Simulation summary

* Al(Ti) Σ11 (332)/[11̄0] symmetric tilt grain boundary, fcc Al host with Ti at the boundary, solute swapped for an Al atom 3.8 Å from the plane of the boundary, one per 1.12 nm² of boundary area: r2SCAN (remark: this method missed its lab check; may depend on the cell's size) segregation energy from a substitutional site in bulk Al (negative if bound) 0.03 eV